We ran r²SCAN+rVV10 on LiHg10MoSe4S8 (P1, triclinic) and found that its maximum local moment m_max is 1.14 μ_B, its magnetization is 0.00 T, its magnitude of the spin polarisation of the Fermi-level density of states is 0.00 % and its ferromagnetic stabilization energy relative to the lowest competing magnetic order is -9 meV per magnetic atom.

When UZrC2 (Fd-3m, cubic) is calculated with r2SCAN, the maximum local moment m_max is 0.77 μ_B, the magnetization is 0.04 T, the magnitude of the spin polarisation of the Fermi-level density of states is 16 % and the ferromagnetic stabilization energy relative to the lowest competing magnetic order is -7 meV per magnetic atom.

We ran r²SCAN+rVV10 on VBr3 (Fddd, orthorhombic) and found that its maximum local moment m_max is 1.82 μ_B, its magnetization is 0.00 T and its ferromagnetic stabilization energy relative to the lowest competing magnetic order is -112 meV per magnetic atom.

When WNi9Pt2 (C2/m) is calculated with r2SCAN (remark: the magnetic order is undecided), the maximum local moment m_max is 0.89 μ_B, the magnetization is 0.38 T, the magnitude of the spin polarisation of the Fermi-level density of states is 30 % and the ferromagnetic stabilization energy relative to the lowest competing magnetic order is 0.0 meV per magnetic atom.

When Ni3CoTe8 (P2/m, monoclinic) is calculated with r2SCAN (remark: the magnetic order is undecided), the maximum local moment m_max is 1.27 μ_B, the magnetization is 0.00 T and the magnitude of the spin polarisation of the Fermi-level density of states is 0.00 %.

When EuCuSnGe24Si32P5 (P1, triclinic) is calculated with r2SCAN (remark: the magnetic order is undecided), the maximum local moment m_max is 6.64 μ_B, the magnetization is 0.06 T and the ferromagnetic stabilization energy relative to the lowest competing magnetic order is -1 meV per magnetic atom.

We ran r²SCAN+rVV10 on Ag6Be3SnMoSiTe12 (Cm) (remark: the magnetic order is undecided) and found that its maximum local moment m_max is 1.47 μ_B, its magnetization is 0.03 T and its ferromagnetic stabilization energy relative to the lowest competing magnetic order is -3 meV per magnetic atom.

When BeAlVO4 (P4_122, tetragonal) is calculated with r2SCAN, the maximum local moment m_max is 1.48 μ_B, the magnetization is 0.00 T and the ferromagnetic stabilization energy relative to the lowest competing magnetic order is -3 meV per magnetic atom.